DFT results

r²SCAN+rVV10 run on tetragonal ZrO₂ (P42/nmc) with cation sites 6.25% occupied by Sn and O sites 1.56% vacant, uncompensated, zero stress, one Zr₃₀Sn₂O₆₃ special quasirandom structure (SQS) finished: density = 6.126 g/cc, effective polar phonon frequency = 209 cm⁻¹
HSE06-D3(BJ)//r²SCAN+rVV10 run on GaN(0001), with three Cl for every four top Ga atoms, reaction Ga* + Cl* + Hhfac(g) → Ga(hfac)* + HCl(g) at a top Ga atom (originally bonded to 3 N and 2 Cl), cell area 1.05 nm² (remark: not checked against measurements; the polar slab has an unscreened field) finished: reaction energy ΔE for taking up the ligand = 0.47 eV
CCSD(T)//ωB97X-D3(BJ) run on the gas-phase dissociative electron attachment e⁻ + POBr2 → PBr2⁻ + O (remark: not checked against measurements) finished: thermodynamic threshold energy at 0 K = 2.93 eV
PBEsol run on anatase modification of TiO₂, (100) film coherently strained by +2% in plane, Imma space group (remark: not checked against measurements) finished: strain energy referenced to the fully relaxed, stress-free cell = 22.8 meV per formula unit, average biaxial stress (+ tensile, − compressive) = 5.2 GPa
RPBE//r²SCAN+rVV10 run on AlN(0001), with three F for every four top Al atoms, etch step *AlF + *N + HF(g) + H2O(g) → *AlF-F + *N-H + H2O(g) (HF splitting its H-F bond over AlF and N, with H2O as the proton's relay), 1.00 nm² cell, site where one nitrogen atom initially has bonds of 1.91, 1.93, 1.94 and 1.95 Å to aluminum (remark: not checked against measurements; a better way to the gas may need less; a higher saddle may lie on the way; a lower path may exist; other bonds change too; the polar slab has an unscreened field; the saddle covers only a later part of the step) finished: overall activation energy (maximum energy rise from any state to any later state, desorption included) = 2.84 eV
ωB97M-V/SMD//B3LYP-D4 run on the aqueous reaction HF + SiF2(OH)(OSiF3) → SiF4 + SiF2(OH)2, undissociated molecules at 1 mol/L in pure water, no explicit solvent (remark: checked against only a few measurements; the continuum hydrates HF too weakly) finished: free-energy change ΔG from reactants to products at 25 °C = -22.8 kJ mol⁻¹, electronic energy difference ΔEel (products minus reactants) = -14.1 kJ mol⁻¹
r²SCAN-D4/SMD//B3LYP-D4 with 12 explicit outer waters run on the aqueous equilibrium C6H6NO2⁺ ⇌ C6H5NO2 + H⁺, ligand, in any protonation state: picolinate (remark: the method's mean absolute error on like measurements is 2.0 log units) finished: dissociation constant (pKa, 25 °C) = 0.0
r²SCAN run on a-InGaZnO₄, O atom (bonded to 2 In and 2 Zn; 3.48 Å from the defect) at an O vacancy (charge +2; the missing O was bonded to 2 In, 1 Ga and 1 Zn; nearest metals In at 2.3 Å, In at 2.3 Å, Zn at 2.5 Å, Ga at 2.9 Å and Ga at 3.2 Å) (remark: not checked against measurements; a learned potential made the glass; without the cell's charged background, about 0.2 eV higher per unit of positive charge; with the core hole its sign may differ) finished: initial-state oxygen 1s core-electron binding energy minus its mean value in the film without defects = -0.36 eV, O 1s binding energy shift in the initial-state approximation, relative to the same atom without the defect = 0.07 eV
LAK on r²SCAN geometries run on amorphous In-Ga-O with In:Ga = 3:1, O atom (bonded to 3 In and 1 Ga; 2.81 Å from the defect) at an O vacancy holding one H (charge +1; as H on metal; the missing O was bonded to 3 In and 1 Ga; nearest metals Ga at 1.8 Å, In at 2.3 Å, In at 2.4 Å, In at 2.8 Å and In at 3.7 Å) (remark: such values missed their lab check; a learned potential made the glass) finished: oxygen-17 quadrupolar coupling C_Q = 2.52 MHz
HSE06 run on Si_3≡Si• defect near the interface of the La-doped HfO₂/SiO₂/Si(001) stack, 0.7 Å deep in Si, interface 1, top SiO₂/Si(001) interface (remark: one site in one model; this method failed its lab check; includes rebonding) finished: vertical charge transition level above the Si VBM (charge 0 → -1) = 1.17 eV, reorganisation energy released in charge state -1 after vertical charge transition from 0 = 0.29 eV, vertical charge transition level above the Si VBM (charge -1 → 0) = 0.48 eV, reorganisation energy released in charge state 0 after vertical charge transition from -1 = 0.40 eV, configuration-coordinate difference ΔQ between the 0 and -1 charge states = 6.4 amu^½ Å
B2GP-PLYP-D3(BJ)//ωB97X-D3(BJ) run on electron-induced heterolysis SiF₂(NH₂)₂ → SiF₂(NH₂)⁺ + NH₂⁻ in the gas phase (remark: not checked against measurements) finished: thermodynamic threshold energy at 0 K = 11.85 eV
PBEsol run on A-La₂O₃, silver at an interstitial site, ground-state configuration along the migration path (remark: not checked against measurements) finished: lowest of the three principal elastic dipole components, charge +1, Fermi level pinned to the VBM (positive = lattice dilation) = 8.0 eV, P2 (principal elastic dipole components ordered P1 ≤ P2 ≤ P3, positive = expansive), q = +1, EF = E_VBM = 9.3 eV, highest elastic dipole principal value for the defect with charge +1, Fermi level at the top of the valence band (expansion positive) = 9.3 eV
LAK on r²SCAN geometries run on amorphous In-Ga-Zn oxide (In:Ga:Zn = 5:1:3), O atom (bonded to 2 In and 1 Ga; 2.85 Å from the defect) at an O vacancy holding two H (charge +2; as one H on metal and a hydroxyl; the missing O was bonded to 2 In and 1 Zn; nearest metals In at 2.0 Å, In at 2.1 Å, Zn at 2.3 Å, In at 3.2 Å and Zn at 3.3 Å) (remark: such values missed their lab check; a learned potential made the glass) finished: oxygen-17 quadrupolar coupling C_Q = 4.08 MHz
rev-vdW-DF2 run on HF adsorbed on Ru(0001) precovered with 5.9 I per nm², 1.02 nm² cell (remark: this method missed its lab check on clean surfaces) finished: Ead (negative = bound) = -0.32 eV, change in adsorption energy relative to the clean surface (positive = weaker binding) = -0.10 eV
r²SCAN run on amorphous In-Zn-O with In:Zn = 1:5, O atom (bonded to 4 Zn; 2.94 Å from the defect) at an O vacancy holding one H (charge -1; as H on metal; the missing O was bonded to 1 In and 3 Zn; nearest metals Zn at 1.8 Å, Zn at 2.2 Å, In at 2.3 Å, Zn at 2.5 Å and Zn at 3.1 Å) (remark: not checked against measurements; a learned potential made the glass; it may ionize in a larger cell; metals trap two of the electrons, and in HSE06 such forms are almost never as stable as charge +1; without the cell's charged background, about 0.2 eV higher per unit of positive charge; with the core hole its sign may differ) finished: initial-state oxygen 1s core-electron binding energy minus its mean value in the film without defects = -0.28 eV, O 1s binding energy shift in the initial-state approximation, relative to the same atom without the defect = 0.12 eV
r²SCAN run on amorphous In-Ga-O with In:Ga = 1:2, Ga atom (bonded to 5 O; 3.54 Å from the defect) at an O vacancy holding two H (charge +2; as one H on metal and a hydroxyl; the missing O was bonded to 1 In and 2 Ga; nearest metals Ga at 1.8 Å, In at 2.1 Å, Ga at 2.2 Å, In at 3.3 Å and Ga at 3.6 Å) (remark: not checked against measurements; a learned potential made the glass; the structure isn't a minimum in HSE06; without the cell's charged background, about 0.2 eV higher per unit of positive charge; with the core hole its sign may differ) finished: initial-state gallium 1s core-electron binding energy minus its mean value in the film without defects = 0.12 eV, Ga 1s binding energy shift in the initial-state approximation, relative to the same atom without the defect = 0.12 eV
r²SCAN+rVV10 run on tetragonal (P42/nmc) HfO2 with Ca on 6.25% of the cation sites and compensating vacancies on 3.12% of the O sites, clamped to the polar phase's (001) plane at 0% biaxial strain, in its own lowest orientation, one quasi-random Hf30Ca2O62 cell (remark: not checked against measurements; the tetragonal cell is distorted, and is tetragonal only on average) finished: one third of the trace of the optical dielectric tensor = 4.62
PBE0-D3(BJ) run on gaseous AlMe3(NCMe), NCMe: acetonitrile finished: permanent electric dipole moment = 7.93 D, orbital energy of the HOMO = -6.52 eV, computed E_LUMO − E_HOMO = 5.70 eV, E_ZPE = 402.4 kJ mol⁻¹, standard entropy S° at 298 K = 450 J/(mol K), strongest IR band position (harmonic) = 734 cm⁻¹
ωB97X-D3(BJ) run on gaseous ZnMe(SiMe3), name: methyl(trimethylsilyl)zinc finished: E_ZPE = 4.005 eV
r²SCAN run on t-phase ZrO₂ (P42/nmc) with 6.25% Lu (cation-site basis) and 1.56% compensating O vacancies (O-site basis), epitaxially strained to the (111) plane of the polar phase at -2% biaxial strain, in its own lowest-energy orientation, single Zr₃₀Lu₂O₆₃ SQS (remark: not checked against measurements; the tetragonal cell is distorted, and is tetragonal only on average) finished: minimum pseudocubic lattice parameter = 5.089 Å, second-longest pseudocubic lattice parameter = 5.098 Å, largest of the three pseudocubic cell lengths = 5.221 Å
PBE0-D3(BJ)/SMD//B3LYP-D4 run on aqueous cleavage of the Si-N bond of SiF3-N(SiH3)2 (a cluster model of silicon nitride) by water (helped by NH4⁺), associative attack at 1 molar etchant, with 3 more water molecules included explicitly (remark: this method missed its lab check; the change with temperature is unreliable; ωB97M-V's Si-N barriers are far below those from measured etch rates) finished: log10(k_Eyring/s⁻¹) per bond at 80 °C with 1 mol/L etchant = 4.7
r²SCAN+rVV10 run on Si(111) with a monolayer of H (one on each outermost Si atom), etch step (*Si)SiH2(OH) + H2O(g) → *SiH + SiH2(OH)2(g) (H2O breaking the last Si-Si back bond), in-plane cell area of 1.15 nm² (remark: this method missed its lab check on barriers) finished: E_act (adsorbed reactants → TS) = 1.35 eV, energy of the transition state with respect to the infinitely separated reactants = 0.96 eV, reverse barrier height measured from the adsorbed product state = 1.93 eV
transition-state theory with Eckart tunneling on PBE0-D3(BJ)//ωB97X-D3(BJ) run on gas-phase reaction SiCl(CH3)3 + SiH3OH → Si(CH3)3(OSiH3) + HCl, second reactant: a molecular model of a lone silanol, in its smallest model; surface modeled: silica (remark: not checked against measurements) finished: log10 k at 100 °C (high-pressure limit, k in cm³ molecule⁻¹ s⁻¹) = -29.6, log10 k at 200 °C (high-pressure limit, k in cm³ molecule⁻¹ s⁻¹) = -26.5, log10 k at 300 °C (high-pressure limit, k in cm³ molecule⁻¹ s⁻¹) = -24.5, log10 k at 400 °C (high-pressure limit, k in cm³ molecule⁻¹ s⁻¹) = -23.0
rev-vdW-DF2 on r²SCAN+rVV10 geometries run on one Y atom on a perfect, vacancy-free 1T-SnS₂ ML sheet (freestanding) (remark: the same calculation in r2SCAN+rVV10 missed its lab check; a lower path may be missing; may not be converged) finished: transition-state energy for penetration relative to the free atom = -4.22 eV